{"compound": "indium monosulfide", "space_group": "Pnnm, orthorhombic", "system": "(010) facet, 10.7 Å slab", "method": "PBEsol+D3", "work function [eV]": 4.29}
{"compound": "ordered Zr0.5Ti0.5Si", "system": "thin (100)-oriented layer, film thickness ~8 Å, plane indexed on the ordered lattice, Nb replacing the outermost Ti atoms", "method": "WC", "work function [eV]": 3.92}
{"compound": "CrF2", "space_group": "P21/c", "system": "(001) surface, 7.1 Å film", "method": "r2SCAN", "work function [eV]": 4.25}
{"compound": "WVO4", "space_group": "Cmmm, orthorhombic", "system": "(010) facet, 10.3 Å slab", "method": "WC", "work function [eV]": 5.00}
{"compound": "Pt3In5Ga", "space_group": "I-4m2, tetragonal", "system": "(100) facet, 4.5 Å slab", "method": "AM05", "work function [eV]": 4.09}
{"compound": "Zr2Al", "space_group": "I4/mcm", "system": "(101) surface, 8.5 Å film", "method": "PBE", "work function [eV]": 3.65}
{"compound": "CaBi2", "system": "(001) film, about 9 Å thick, with Ba for the outermost Ca", "method": "PBEsol", "work function [eV]": 2.71}
{"compound": "NiAs-type SnCu", "system": "(10-10) facet, 14.1 Å slab", "method": "PBE+D3(BJ)", "work function [eV]": 4.32}
{"compound": "FeCoNi", "space_group": "C2/m", "system": "(100) surface, 18.1 Å film", "method": "PBEsol", "work function [eV]": 5.11}
{"compound": "AgCuPdSn", "space_group": "Pmn2_1, orthorhombic", "system": "(100) facet, 4.5 Å slab", "method": "PBEsol", "work function [eV]": 4.48}
{"compound": "Ca3Hg2", "space_group": "P4/mbm, tetragonal", "system": "(100) facet, 12.6 Å slab", "method": "PBEsol", "work function [eV]": 3.06}
{"compound": "PdAg2", "system": "thin (001)-oriented layer, parent-cubic {110} orientation, thickness of about 9 Å, with replacement of the outermost silver by copper", "method": "LDA", "work function [eV]": 5.07}
{"compound": "PtHgPb4", "space_group": "I422", "system": "(100) surface, 11.3 Å film", "method": "PBE", "work function [eV]": 3.83}
{"compound": "TaSnS2Se2", "space_group": "Pm, monoclinic", "system": "2D form, 2-layer", "method": "PBEsol", "work function [eV]": 5.61}
{"compound": "clinocervantite (antimony tetroxide)", "system": "(001) facet, 6.5 Å slab", "method": "LDA", "work function [eV]": 5.50}
{"compound": "zinc thioaluminate", "space_group": "R3m, rhombohedral", "system": "2D form, number of layers: 1", "method": "rVV10", "remark": "doubtful", "work function [eV]": 3.26}
{"compound": "niobium phosphide", "space_group": "I4_1md, tetragonal", "system": "(110) facet, 10.6 Å slab", "method": "PBEsol", "work function [eV]": 3.95}
{"compound": "SnSi4C3Ge2", "space_group": "R3m", "system": "(11-20) surface, 7.0 Å film", "method": "PBEsol", "work function [eV]": 4.60}
{"compound": "PtNiGeSi", "space_group": "Pmc2_1, orthorhombic", "system": "(010) facet, 6.0 Å slab", "method": "PBEsol", "work function [eV]": 4.60}
{"compound": "MnCo2", "space_group": "P-3m1", "system": "(0001) surface, 5.9 Å film", "method": "PBEsol", "remark": "doubtful", "work function [eV]": 4.98}
{"compound": "Cr2TiS4", "space_group": "C2/m", "system": "(001) surface, 10.6 Å film", "method": "AM05", "work function [eV]": 4.66}
{"compound": "CrMnSe2", "space_group": "P-3m1, trigonal", "system": "(10-10) facet, 13.2 Å slab", "method": "PBE", "remark": "not the ground state", "work function [eV]": 4.67}
{"compound": "HfPdSi", "space_group": "Pnma, orthorhombic", "system": "(001) facet, 11.3 Å slab", "method": "LDA", "work function [eV]": 4.12}
{"compound": "GeSb2Se2Te2", "space_group": "R3m, rhombohedral", "system": "2D form, 2-layer", "method": "rVV10", "remark": "doubtful", "work function [eV]": 4.16}
{"compound": "zinc-blende boron arsenide", "system": "(110) facet, 5.1 Å slab", "method": "r²SCAN+D3(BJ)", "work function [eV]": 5.70}
{"compound": "TiWAl4", "space_group": "Amm2, orthorhombic", "system": "(010) facet, 3.9 Å slab", "method": "r²SCAN+SOC", "work function [eV]": 4.31}
{"compound": "TiTaSi4", "space_group": "Amm2", "system": "(010) surface, 5.3 Å film", "method": "r²SCAN+SOC", "work function [eV]": 4.69}
{"compound": "CsCl-type CoTi", "system": "(110) facet, 12.7 Å slab", "method": "PBE", "work function [eV]": 4.11}
{"compound": "rock-salt zirconium nitride", "space_group": "Fm-3m, cubic", "system": "(001) facet, 6.8 Å slab", "method": "r2SCAN", "work function [eV]": 2.04, "observed": "ZrN (Fm-3m): work function 3.9 eV"}
{"compound": "NiBNBi", "space_group": "P4/nmm, tetragonal", "system": "2D form, 2-layer", "method": "PBE+D3(BJ)", "work function [eV]": 3.46}
{"compound": "Co2Ni", "space_group": "P-3m1, trigonal", "system": "(0001) facet, 6.0 Å slab", "method": "PBEsol", "work function [eV]": 5.27}
{"compound": "Ga3Ge2", "space_group": "R-3m, rhombohedral", "system": "(10-11) facet, 7.9 Å slab", "method": "r2SCAN", "work function [eV]": 4.24}